Calculated properties

* the gas-phase dissociative electron attachment e⁻ + TaHF → TaF⁻ + H: r2SCAN-D4//ωB97X-D3(BJ) (remark: not checked against measurements; a ground state's spin is unsure) thermochemical threshold energy at 0 K 2.32 eV
* gas-phase reaction e + SiH(OH)3 → Si(OH)3 + H⁺ + 2e: ωB97M-V//ωB97X-D3(BJ) (remark: not checked against measurements) thermochemical threshold energy at 0 K 17.61 eV
* H-atom loss on electron ionization of gaseous TeHBr (products: TeBr⁺ + H + 2 e⁻): r2SCAN-D4//ωB97X-D3(BJ) (remark: not checked against measurements) thermochemical threshold energy at 0 K 11.08 eV
* Br-atom loss on electron ionization of gaseous NiHBr (products: NiH⁺ + Br + 2 e⁻): PBE0-D3(BJ)//ωB97X-D3(BJ) (remark: not checked against measurements) thermochemical threshold energy at 0 K 11.44 eV